iron cobalt germanide (Fe3Co4Ge2) (space group P-3m1)
functional: r²SCAN
real part of the dielectric function at 633 nm: 2.4